Simulation summary

Q: What does r²SCAN give for the BCC W(110) to CsCl-type IrAl(110) contact (bottom-up layer order, 4:2 surface-cell ratio, up to 2.9% applied strain, close-packed rows parallel) (remark: an idealized interface)?
A: The W–IrAl interlayer spacing (W bottom, IrAl top) is 2.25 Å, the nearest-neighbor W-Al separation between the lower W and the upper IrAl is 2.72 Å and the nearest-neighbor W-Ir separation between the lower W and the upper IrAl is 2.72 Å.

Q: What does CCSD(T)//ωB97X-D3(BJ) give for the F⁻ + CH3CCH2 channel in DEA to gaseous CH3CF=CH2 (parent molecule: 2-fluoropropene) (remark: not checked against measurements)?
A: The thermochemical reaction threshold ΔE(0 K) is 1.96 eV.

Q: What does a collision-limit estimate on ωB97M(2)//PBE0-D3(BJ) give for the gas-phase reaction Cr(nacnac)3 → Cr(nacnac)2 + nacnac (nacnac: N,N'-dimethyl-2,4-pentanediiminato) (remark: not checked against measurements)?
A: The common logarithm of an upper bound on the high-pressure-limit rate constant in s⁻¹ at 200 °C is -12.4, the common logarithm of an upper bound on the high-pressure-limit rate constant in s⁻¹ at 300 °C is -6.2 and the common logarithm of an upper bound on the high-pressure-limit rate constant in s⁻¹ at 400 °C is -1.9.

Task: estimate the r²SCAN+rVV10 result for α-PbO2-type TiO2 co-doped with 1 Ba on Ti sites and 2 F on O sites in 16 formula units (space group P1, fully optimized lattice, most stable atomic arrangement found) (remark: not checked against measurements; the α-PbO2-type cell is partly reconstructed; the α-PbO2-type cell's phonons weren't tested).
Answer: mean titanium–ligand distance 1.925 Å, effective number of neighbours coordinating titanium 5.2, mean barium–ligand distance 2.598 Å and effective number of neighbours coordinating barium 7.4

Task: estimate the r²SCAN result for Ga substituting for Al at the Σ5 (210)[001] symmetric tilt grain boundary in fcc Al (one Ga atom per 0.18 nm² of boundary, pulled along its normal at 0 K with the lateral lattice held, 32-site bicrystal 4.0 Å across at its narrowest with boundaries 15 Å apart).
Answer: mean lateral stress (at the highest normal stress, tension positive) 4.8 GPa and shear stress on the boundary plane (at the highest normal stress) 0.2 GPa

Q: What does r²SCAN+rVV10 give for tricarbonyl(trimethylenemethane)ruthenium adsorbed on a full inhibitor layer of acetic acid (bound by AcOH + OH* → C2H3O2* + H2O; 0.7 per nm²) on methyl-functionalized amorphous SiO2 (model of SiOCH) with 2.8 Si-CH3/nm² and 1.4 OH/nm² (surface cell area 1.45 nm²) (remark: one patch of a glass that a learned potential made; the slab may have a lower form)?
A: The nearest-neighbour distance from the molecule's H to surface Si is 2.95 Å, the precursor Ru height above the top non-hydrogen atom of the undisturbed layer is 1.2 Å and the net Bader charge of the adsorbed molecule is 0.00 e.

Task: estimate the optB88-vdW//r²SCAN+rVV10 result for the reaction O-H* + Ru(PhEt)(Et-chd) → O-Ru(Et-chd)(PhEt·H)* (Ru(PhEt)(Et-chd) = (1-ethyl-1,4-cyclohexadiene)(ethylbenzene)ruthenium) on amorphous TiO2 surface with an OH density of 4.1 nm⁻² (surface cell area 1.46 nm²) (remark: r2SCAN+rVV10 missed its lab check on barriers; a higher saddle may lie on the way; a lower path may exist; one patch of a glass that a learned potential made; the saddle covers only part of the step).
Answer: energy of the transition state with respect to the separated reactants -0.48 eV

Task: estimate the rev-vdW-DF2 result for Al(C2H5)3Cl* → Al(C2H5)3* + Cl* on Al/Co-terminated CoAl(110).
Answer: TS Al···Cl distance (bond cleavage) 2.78 Å, magnitude of the imaginary frequency at the transition state in the rigid-slab approximation 90 cm-1, net Bader charge of the adsorbate at the transition state -0.64 e and ΔE_ZPE‡ for the forward reaction -0.02 eV

Task: estimate the r²SCAN result for Te_As substitutional defect at a 30° Shockley partial with As core in cubic GaAs (gallium(III) arsenide) in F-43m (Burgers vector 1/6⟨112⟩, line along ⟨110⟩, glide plane (111), core structure: glide set, with its core atoms paired along the line, one defect per 16.0 Å of line) (remark: this method missed its lab check in Si; the core shifts or is rebuilt, so it depends on the defects' spacing; includes the potential of a charged line, which depends on the cell).
Answer: segregation energy to the dislocation with EF at VBM + 0.1 eV, sign chosen so that positive means attraction 0.05 eV and segregation energy to the dislocation with EF at VBM + 0.65 eV, sign chosen so that positive means attraction 0.84 eV

Q: What does B2GP-PLYP-D3(BJ)//ωB97X-D3(BJ) give for the gas-phase dissociative ionization e⁻ + SbH2(NMe2) → SbH2 + NMe2⁺ + 2 e⁻ (remark: not checked against measurements; a ground state's spin is unsure; the ion is taken intact, though it has a lower isomer)?
A: The thermochemical reaction threshold ΔE(0 K) is 10.87 eV.

Task: estimate the PBEsol on r²SCAN+rVV10 geometries result for (100)-oriented t-ZrO2 (P42/nmc) between two molybdenum (110) electrodes shorted together (8 cation planes thick, clamped to the polar phase's lattice, pseudocubic indices, fourfold axis in the plane along the polar phase's long axis, bcc Mo strained to fit the film, abrupt single-domain model) (remark: not checked against measurements).
Answer: relative energy (same capacitor with a polar film = 0) 31 meV per formula unit and part of the energy relative to the polar capacitor that comes from the two interfaces and the field -0.05 J/m²

Q: What does r²SCAN+rVV10 give for the reaction Si-H* + MoOCl4 → Si-MoOCl3* + HCl (ligand exchange on a hydrogen-ended surface) on H-covered Si(100)-(2×1) at 1 ML (one H per dimer atom) (1.18 nm² supercell)?
A: The d(Mo-Si) of the new bond, product is 2.54 Å.

Q: What does r²SCAN give for an O atom (bonded to 1 Ga and 3 Zn; 3.89 Å from the defect) at an O vacancy holding two H (charge 0; as two H on metals; the missing O was bonded to 1 In, 1 Ga and 1 Zn; nearest metals Ga at 2.2 Å, Zn at 2.2 Å, In at 2.3 Å, Zn at 3.3 Å and Zn at 3.5 Å) in amorphous In-Ga-Zn oxide (In:Ga:Zn = 1:3:6) (remark: such values missed their lab check; a learned potential made the glass)?
A: The ¹⁷O quadrupolar coupling constant C_Q is -2.50 MHz and the quadrupolar asymmetry is 0.81.

Task: estimate the LAK on r²SCAN geometries result for an O atom (bonded to 4 In; 3.56 Å from the defect) at an O vacancy (charge +2; the missing O was bonded to 4 In; nearest metals In at 1.7 Å, In at 2.1 Å, In at 2.3 Å, In at 2.5 Å and Zn at 3.2 Å) in amorphous 5:1:6 indium-gallium-zinc oxide (remark: such values missed their lab check; a learned potential made the glass; includes a lasting rearrangement of the glass).
Answer: ¹⁷O quadrupolar coupling constant C_Q 3.22 MHz

Task: estimate the scalar-relativistic r²SCAN result for an isolated system of one neutral potassium atom and one neutral yttrium atom (lowest electronic state found, positive when Y carries the partial positive charge).
Answer: dipole at 2 Å internuclear separation -2.93 D, dipole at 2.2 Å internuclear separation -3.57 D, dipole at 2.4 Å internuclear separation -4.24 D, dipole at 2.6 Å internuclear separation -4.72 D, dipole at 2.8 Å internuclear separation -5.06 D and dipole at 3 Å internuclear separation -5.38 D

Q: What does r²SCAN+rVV10//rev-vdW-DF2 give for the SiF3I* → SiF2I* + F* step on the Si-terminated PtSi(011) slab (axes b < a < c) (remark: not checked against measurements)?
A: The ΔrE for separately adsorbed species is -1.40 eV.

Task: estimate the r²SCAN result for an O atom (bonded to 3 Ga; 2.16 Å from the defect) at interstitial H (charge +1; as a hydroxyl; nearest metals In at 2.7 Å, In at 2.7 Å, In at 2.9 Å, Ga at 2.9 Å and In at 3.0 Å) in amorphous oxide of In and Ga in the atomic ratio 1:1 (remark: such values missed their lab check; a learned potential made the glass).
Answer: ¹⁷O quadrupolar coupling constant C_Q 4.18 MHz and quadrupolar asymmetry 0.26

Task: estimate the rev-vdW-DF2 result for TiHI3(ads) → TiI3(ads) + H(ads) on Al-terminated γ-TiAl(110).
Answer: TS Ti···H distance (bond cleavage) 2.97 Å, magnitude of the imaginary frequency at the transition state in the rigid-slab approximation 18 cm-1, net Bader charge of the adsorbate at the transition state -1.64 e and ΔE_ZPE‡ for the forward reaction -0.04 eV

Task: estimate the r²SCAN-D4/SMD//B3LYP-D4 result for the aqueous cleavage of the Si-O bond of Si(OH)2F-OSi(OH)3 (a cluster model of SiO2) by OH⁻ (6 further explicit waters, etchant at 1 mol/L, associative path) (remark: this method missed its lab check).
Answer: largest free energy barrier at 25 °C measured from the reactants or any preceding minimum 44.8 kJ/mol and log10 of the Eyring rate constant per bond (s⁻¹) at 25 °C and 1 M etchant 4.9

Task: estimate the ωB97M-V//ωB97X-D3(BJ) result for the gas-phase dissociation MoF4Cl⁻ → MoF4⁻ + Cl (remark: not checked against measurements).
Answer: dissociation energy at 0 K 3.81 eV

Q: What does scalar-relativistic r²SCAN give for an isolated system of one neutral titanium atom and one neutral strontium atom (lowest state found, φ defined by V(r) = (Z_1Z_2e²/4πε_0r)φ(r)) (remark: not checked against measurements)?
A: The screening function at an interatomic distance of 0.25 Å is 0.184, the screening function at an interatomic distance of 0.3 Å is 0.145, the screening function at an interatomic distance of 0.35 Å is 0.117, the screening function at an interatomic distance of 0.4 Å is 0.0920, the screening function at an interatomic distance of 0.45 Å is 0.0734 and the screening function at an interatomic distance of 0.5 Å is 0.0598.

Task: estimate the RPBE//rev-vdW-DF2 result for Mo(CH3C(CH2)(CH3)N)((CH3)3CN) adsorbed on Mo(321) (remark: the same calculation in rev-vdW-DF2 missed its lab check).
Answer: formation energy ΔEf with respect to solid molybdenum and gaseous CH4, NH3 and H2 5.55 eV

Q: What does rev-vdW-DF2 give for NH3* on Ni/Si-terminated NiSi(111) (supercell area of 1.16 nm²) (remark: not checked against measurements)?
A: The mean adsorption energy per adsorbate at 0.9 per nm² (negative values mean binding) is -1.17 eV.

Task: estimate the optB88-vdW//r²SCAN+rVV10 result for Mo(CO)6 adsorbed on a full inhibitor layer of butylamine (bound by BuNH2 + OH* → C4H10N* + H2O; 3.6 per nm²) on amorphous Al2O3 surface with an OH density of 7.2 nm⁻² (surface cell area 1.11 nm²) (remark: not checked against measurements; one patch of a glass that a learned potential made; the slab has a lower form).
Answer: non-dissociative adsorption energy (negative if bound) -0.66 eV

Q: What does ωB97X-D3(BJ) give for gaseous AlCpCl⁺ (singlet, cation of: chloro(cyclopentadienyl)aluminium)?
A: The zero-point vibrational energy (ZPVE) is 2.381 eV.

Task: estimate the HSE06 on r²SCAN geometries result for As_C at the (111) extrinsic stacking fault in cubic SiC (silicon carbide) in F-43m (q = +1) (remark: not checked against measurements).
Answer: dopant segregation energy at the site closest to the fault plane, taken from the side of the polar fault with the lower dopant energy, negative values meaning segregation is favored 0.076 eV and dopant segregation energy at the most favorable site near the fault, taken from the side of the polar fault with the lower dopant energy, negative values meaning segregation is favored 0.021 eV

Task: estimate the PBEsol result for the a fault with a vector of about [0 -0.5 0.33], which began as the Mo-rich antiphase boundary on (0 0 1) with displacement vector 1/3[0 0 1] in C11b MoSi2 (remark: not checked against measurements; it slid to another displacement vector as it relaxed).
Answer: antiphase boundary energy at the chemical potential of elemental Si 2.372 J/m2

Q: What does LC-ωPBE-D3(BJ)/SMD//B3LYP-D4 give for the reaction in which H2O2 oxidizes the Si-Si bond of the silicon model cluster SiH2(OH)-SiH2F in water (reactants plus 3 explicit H2O, etchant conc. 1 M, multistep oxidative route) (remark: this method missed its lab check)?
A: The largest free energy barrier at 25 °C measured from the reactants or any preceding minimum is 83.5 kJ/mol and the log10 of the Eyring rate constant per bond (s⁻¹) at 25 °C and 1 M etchant is -1.8.

Task: estimate the rev-vdW-DF2 result for the band of the bend of OH bonded to three In (the higher in wavenumber of 2 such; one mode per cell) at the reacting site before the step O-H* + MoO2Cl2 → O-MoO2Cl* + HCl on hydroxyl-terminated bixbyite In2O3(111) with 3.4 bridging OH groups per square nanometer (1.8 nm² surface cell) (remark: not checked against measurements).
Answer: IR band intensity per simulation cell (electric field along the surface normal) 1.0 km/mol

Task: estimate the r²SCAN+SOC + Boltzmann transport with a constant mean free path result for tetragonal LaRuSi3 in I4mm (DFT-r2SCAN optimised crystal structure) (remark: the same calculation in r2SCAN missed its lab check).
Answer: 295 K ordinary Hall coeff. (low field, B along a, − for electrons, + for holes) 1.20 ×10⁻¹⁰ m³/C, low-field ordinary RH (295 K, H ∥ c) 1.68 ×10⁻¹⁰ m³/C and ordinary RH at 295 K (low-field limit, directional average, negative if electron-like) 1.36 ×10⁻¹⁰ m³/C

Task: estimate the HISS result for Cl interstitial in amorphous In-Ga-Zn-O (In:Ga:Zn = 2:1:1) (at a site where it is a chloride anion at net charge -1, Cl bound to Zn neighbors at 2.33 and 2.60 Å, electron chemical potential at the CBM, μ_Cl = ½μ(Cl2)) (remark: a learned potential made the glass; not checked against measurements; one site in one model).
Answer: formation energy in charge state -1 -1.68 eV

Q: What does r²SCAN-D4//PBE0-D3(BJ) give for the gas-phase reaction BMe2(Me-amd) → BMe2 + Me-amd (Me-amd: N,N'-dimethylacetamidinato) (remark: not checked against measurements)?
A: The ΔH_diss(298 K) of the bond is 462.7 kJ/mol.